First-principles data

formula  space group  case  functional  remark  work function [eV]
Ag3In intermetallic  C2/m, no. 12  (100) slab, slab thickness = 10.1 Å  DFT (r2SCAN)  -  4.13
CoCuAl  F-43m  (110) surface, 7.7 Å film  DFT (r2SCAN)  -  4.25
HfSeTe  -  As substituting for Te in a sheet, 8.33% As  DFT (PBEsol)  -  4.98
ordered Mg0.25Cd0.75  -  (0001)-oriented film, roughly 10 Å in thickness, outermost Mg sites occupied by Sc  DFT (PBEsol)  doubtful  4.00
L12 ZrIr3  Pm-3m  (111) surface, 6.9 Å film  DFT (r2SCAN)  -  4.83
iridium boride Ir2B3  C2/m, no. 12  (100) slab, slab thickness = 15.7 Å  DFT (r2SCAN)  -  5.37
HfZrCN  Pmn21, no. 31  (100) slab, slab thickness = 4.8 Å  r²SCAN+D3(BJ)  -  3.44
CoNiAs2  Pnnm  (001) surface, 7.2 Å film  DFT (PBE)  -  4.96
platinum nickel silicide PtNiSi2  Pmc21, no. 26  (010) slab, slab thickness = 5.8 Å  DFT (PBEsol)  -  4.82
Hf2N2Se  P-3m1  (10-11) surface, 5.6 Å film  DFT (PBEsol)  -  3.37
AuIn4 intermetallic  Ccce, no. 68  (001) slab, slab thickness = 12.8 Å  RPBE  -  3.76
Tl3As5O9  P31m, no. 157  isolated sheet, 2L  rev-vdW-DF2  doubtful  7.52